Simulation summary

## Rh in place of one Al atom in the top plane of the Al/Rh-terminated RhAl(110) surface
rev-vdW-DF2 results
height of Rh above the clean surface's top atoms: 0.01 Å
displacement of Rh from the lattice site: 0.01 Å
distance from Rh to the nearest Rh: 2.66 Å
distance from Rh to the nearest Al: 2.82 Å
Bader charge of Rh: -0.33 e
largest displacement of a host atom: 0.17 Å